Computed values

Cu2CdSiTe2S2 (Fmm2), at 300 K
functional: DFT (r2SCAN)
frequency at which the normalised accumulated lattice thermal conductivity for 100 nm crystallites reaches 50%: 37 1/cm
frequency at which the normalised accumulated lattice thermal conductivity for 100 nm crystallites reaches 90%: 77 1/cm